According to r2SCAN+rVV10, Fr$_2$CsYBr$_6$ (I4/m, No. 87) has a calculated minimum direct band gap of 4.81 eV.
According to HSEsol, RbAuTe (Cmcm) has a calculated minimum direct band gap of 2.80 eV and a theoretical density of 6.01 g cm⁻³.
According to r2SCAN+rVV10, BiAlSe3 (Ama2) has a calculated minimum direct band gap of 2.14 eV.
According to hybrid DFT (HSE06), Ba$_2$SrWO$_6$ (Fm-3m, No. 225) has a calculated minimum direct band gap of 4.29 eV.